Calculated properties

Task: estimate the PBEsol result for a coherent, periodic (110) multilayer of perovskite-phase SrTiO$_3$ and CaTiO$_3$ (1 and 3 cation planes in turn, stress-free) (remark: not checked against measurements).
Answer: ΔE vs. 0.25 SrTiO$_3$ (perovskite) + 0.75 CaTiO$_3$ (perovskite) 42.1 meV per formula unit